DFT results

C34H28CaN2O8P2 [C2, #5] by r2SCAN+rVV10 -> calculated least direct gap 3.00 eV